Relaxed structures from a DFT study of a free-standing 0.77 nm diameter [001] nanowire of Al3Hf (I4/mmm); D022 structure, 24 atoms per repeat

They can include metastable forms, forms that only their symmetry keeps from distorting, and reference structures, such as a clean host or a free molecule. Many lattices were held, and may come from another functional.

A wire (18 Al and 6 Hf atoms), relaxed in PBEsol:
24
Lattice="8.849 0 0 0 17.2 0 0 -8.6 14.8956" pbc="T F F"
Hf 4.097 3.302 4.128
Al 6.111 5.229 4.199
Al 1.316 3.038 4.279
Al 2.412 5.435 4.53
Al 6.487 2.977 5.529
Hf 8.658 4.929 5.852
Al 4.528 4.921 6.321
Al 6.519 6.795 6.42
Hf 0.071 1.96 6.487
Al 4.148 2.064 6.637
Al 2.208 3.846 6.776
Al 2.058 6.592 6.847
Al 6.484 2.011 8.048
Al 6.632 4.757 8.122
Al 8.572 6.537 8.258
Hf 4.494 6.64 8.408
Al 2.095 1.805 8.477
Al 0.101 3.675 8.577
Hf 4.235 3.67 9.045
Al 2.061 5.62 9.361
Al 6.835 3.165 10.367
Al 5.74 5.563 10.618
Al 1.687 3.372 10.697
Hf 8.521 5.297 10.766

A wire (18 Al and 6 Hf atoms), relaxed in PBEsol:
24
Lattice="8.849 0 0 0 17.2 0 0 -8.6 14.8956" pbc="T F F"
Al 0 3.377 4.498
Hf 4.424 3.301 4.606
Al 2.271 5.118 4.623
Al 6.578 5.118 4.623
Hf 0 5.436 6.314
Hf 0 1.453 6.45
Al 2.211 3.275 6.424
Al 6.638 3.275 6.424
Al 4.425 1.346 6.525
Al 4.424 5.27 6.48
Al 2.271 7.13 6.631
Al 6.578 7.13 6.631
Al 2.153 1.47 8.264
Al 6.696 1.47 8.264
Al 0 3.33 8.416
Hf 4.424 7.147 8.446
Al 0 7.254 8.371
Al 2.213 5.325 8.471
Al 6.636 5.325 8.471
Hf 4.424 3.164 8.582
Al 2.154 3.482 10.273
Al 6.695 3.482 10.273
Hf 0 5.299 10.29
Al 4.425 5.223 10.397

A wire (18 Al and 6 Hf atoms), relaxed in r2SCAN:
24
Lattice="8.849 0 0 0 17.2 0 0 -8.6 14.8956" pbc="T F F"
Hf 4.102 3.294 4.121
Al 6.099 5.226 4.202
Al 1.329 3.041 4.284
Al 2.415 5.423 4.547
Al 6.475 2.99 5.541
Hf 8.66 4.945 5.843
Al 4.531 4.922 6.323
Al 6.512 6.79 6.422
Hf 0.067 1.949 6.483
Al 4.149 2.079 6.645
Al 2.211 3.847 6.779
Al 2.063 6.585 6.851
Al 6.489 2.018 8.043
Al 6.636 4.755 8.119
Al 8.573 6.522 8.251
Hf 4.491 6.65 8.413
Al 2.089 1.81 8.473
Al 0.104 3.674 8.574
Hf 4.236 3.655 9.053
Al 2.049 5.608 9.35
Al 6.838 3.178 10.35
Al 5.753 5.56 10.613
Al 1.675 3.375 10.694
Hf 8.526 5.307 10.774

A wire (18 Al and 6 Hf atoms, net moment 0.6 μB), relaxed in r2SCAN:
24
Lattice="8.849 0 0 0 17.2 0 0 -8.6 14.8956" pbc="T F F"
Hf 4.102 3.293 4.122
Al 6.099 5.227 4.202
Al 1.329 3.041 4.284
Al 2.416 5.423 4.547
Al 6.475 2.991 5.541
Hf 8.66 4.943 5.843
Al 4.53 4.922 6.323
Al 6.511 6.79 6.423
Hf 0.067 1.95 6.483
Al 4.149 2.078 6.645
Al 2.21 3.847 6.78
Al 2.063 6.585 6.851
Al 6.488 2.017 8.043
Al 6.635 4.755 8.118
Al 8.574 6.523 8.251
Hf 4.491 6.649 8.413
Al 2.088 1.81 8.473
Al 0.103 3.675 8.574
Hf 4.236 3.656 9.054
Al 2.049 5.607 9.35
Al 6.839 3.178 10.35
Al 5.753 5.561 10.613
Al 1.675 3.374 10.694
Hf 8.526 5.307 10.773
